{"compound": "AgFeF4", "space_group": "Pmna", "method": "r²SCAN+U", "E_form [eV atom⁻¹]": -2.14}